Formula  Space group  System  Theory  Remark  Result  observed
Zr4CAs4  I4/mmm  (100) surface, 4.6 Å film  DFT (PBEsol)  -  EA 3.78 eV  -
Cr  Im-3m  (111) surface, 5.7 Å film  r²SCAN+rVV10  doubtful  D(E) averaged from about 0.2 eV below to about 0.2 eV above E_F 1.044 states/eV per atom  -
In2GaAl2Sb5  Cm  -  DFT (PBEsol)  doubtful: it includes the strain energy of another functional's geometry  E_mix (ref. In₃Al₂Sb₅ and Ga₃Al₂Sb₅, both Imm2) 2.527 meV/atom  -
fcc platinum  -  substitutional Pd atom, site fraction 1/27  DFT (PBE)  -  a-axis lattice constant 3.963 Å; average bond length at the dopant site (12 nearest neighbors) 2.798 Å; relative variation of the volume per atom -0.098 %  -
SrCaZn4P4  P-1  In substituting for Zn (site 2 of 2), 1 in 12  DFT (r2SCAN)  -  a-axis lattice constant 4.099 Å; cell parameter along the b axis 7.098 Å; unit-cell parameter c 8.052 Å; average bond length at the dopant site (4 nearest neighbors) 2.555 Å; relative variation of the volume per atom 2.118 %  -
B1 lead telluride(001)  -  thickness t = 12.9 Å  HSE06@PBE  -  EA 3.37 eV  PbTe (cubic, Fm-3m): electron affinity 4.6 eV (298 K)
monoclinic ordered In₀.₅Ga₀.₅P₀.₅As₀.₅  Cm  Si atom occupying a P lattice site (next to 3 Ga and 1 In), site fraction 1/8  DFT (PBE)  doubtful  net spin magnetisation per cell 0.001 μ_B; largest single-site spin moment (m_max) 0.000 μ_B  -
orthorhombic Mg₆SiGe₂  Immm  -  PET-OMAD-S (machine-learned potential)  -  cell volume per atom 21.3 Å³ per atom  -
Ge4Te3Se  R3m  -  DFT (PBE)  -  hole effective mass (harmonic mean over directions) 0.086 mₑ; E_mix (ref. GeTe and GeSe, both R3m) 9.393 meV/atom  -
cubic CaTaO₃  Pm3̄m  -  DFT (PBE)  -  D(E) averaged from about 0.4 eV below to about 0.4 eV above E_F 0.256 states/eV per atom  -
monoclinic CoPdGe₂(001)  P2₁  thickness t = 14.6 Å  DFT (PBEsol)  -  mean NN distance 2.401 Å; slab thickness between the outermost nuclei 12.82 Å; minimum nearest-neighbour distance 2.331 Å  -
monoclinic NiBi₂  C2/m  -  DFT (PBEsol)  -  D(E) averaged from about 0.2 eV below to about 0.2 eV above E_F 0.481 states/eV per atom  -
orthorhombic MoReS₂Te₂  Imm2  neutral S vacancy defect (next to 2 Mo and 1 Re), 24-site supercell  DFT (PBEsol)  -  D(E) averaged from about 0.4 eV below to about 0.4 eV above E_F 0.420 states/eV per atom  -
InGaPSb  R3m  -  HSE06+D3(BJ)  -  computed E_g 0.78 eV  -
hexagonal ordered InTe₀.₅Se₀.₅  P6₃mc  two-dimensional crystal, 2 ML  PBEsol+D3  -  hole effective mass (harmonic mean over directions) 1.731 mₑ  -
orthorhombic Ti₂ZnSi  Pmmm  -  DFT (PBEsol)  -  ΔH_f -0.46 eV atom⁻¹  -